compound	symmetry	method	remark	elastic Debye temperature [K]	experimental value
Sc3Ag3Te2Se4	C2/m	DFT (PBEsol)	-	232.2	-
orthorhombic TiFeH	Pmma	DFT (PBEsol)	-	586.4	-
orthorhombic Ni₃Sn₂Sb	Cmcm	DFT (PBEsol)	-	331.7	-
W5Ag3	Immm	DFT (PBEsol)	-	278.3	-
trigonal Hf₃TiZr₄O₄	P3m1	DFT (r2SCAN)	-	453.3	-
monoclinic Y₂O₃ (yttrium(III) oxide)	C2/m	DFT (PBEsol)	-	425.9	Y2O3 (cubic, Ia-3): Debye temperature 465 K (single crystal)
triclinic MgGaAlSe₂STe	P1	hybrid DFT (HSE06)	-	252.4	-
Sc3ZnC	Cmcm	DFT (PBEsol)	-	409.4	-
tetragonal TaTi₅Fe₂	P4̄m2	EAM (force field)	-	335.1	-
monoclinic K₂MgZrSeS₃	Pm	DFT (r2SCAN)	-	347.8	-
rhombohedral CsK₄CuBi₂	R3̄m	PET-OMat-S (machine-learned potential)	-	105.8	-
monoclinic CsNaCuP	P2₁/m	DFT (PBEsol)	-	182.4	-
rhombohedral Sc₂SbS	R3̄m	DFT (PBEsol)	-	387.4	-
hexagonal CsLuTe₂	P6₃/mmc	DFT (PBEsol)	-	167.4	-
K3In2Br5	I4/mmm	DFT (PBEsol)	-	146.6	-
NaPSe3	P-1	DFT (PBEsol)	-	132.6	-
monoclinic VNi₄Al	C2/m	DFT (PBEsol)	doubtful: it relaxed to a cell whose proportions differ from the given one's by over 8%	494.1	-
rhombohedral CaTlInPbBr₆	R3	DFT (PBEsol)	-	105.1	-
rhombohedral Hf₃TaSb₄	R3	DFT (r2SCAN)	-	276.1	-
orthorhombic Ti₂MoGe₂Si₄	C222	DFT (PBEsol)	-	647.3	-
monoclinic Pd₃AsSe	C2/m	DFT (r2SCAN)	-	206.6	-
Hf4NiGe4	C2/m	DFT (PBEsol)	-	349.8	-
AgAu3In4O8	R-3m	SevenNet-l3i5+D3(BJ) (machine-learned potential)	-	256.8	-
monoclinic Ti₂TaMo₆	C2/m	DFT (PBEsol)	-	398.6	-
orthorhombic La₃As₂S	Immm	DFT (PBEsol)	-	295.1	-
tetragonal NbV₂Mo	P4/mmm	DFT (PBEsol)	-	251.1	-
tetragonal TaPtZn₂	P4mm	DFT (PBEsol)	-	314.5	-
Sn4Si9C	Cm	PET-OMat-S (machine-learned potential)	-	361.5	-
tetragonal ZrAg₂In	P4mm	DFT (PBEsol)	-	220.7	-
monoclinic Li₄MgCdCo₂N₄	Pm	DFT (r2SCAN)	not the ground state	576.5	-
orthorhombic Y₂Cu₄Al₃Ga	Amm2	PET-OMAD-S (machine-learned potential)	-	241.7	-
tetragonal Zn₂SiO₄ (zinc orthosilicate)	I4̄2m	BEEF-vdW	-	431.3	Zn2SiO4 (willemite, R-3): Debye temperature 815 K (298 K, calorimetric, effective value from heat capacity at room temperature)